Calculated properties

BaSr3Mg2Sb4 in Cm | GGA-PBEsol (remark: doubtful) | static dielectric constant 16.3
YNbO4 in P2/c | GGA-PBEsol | static dielectric constant 17.3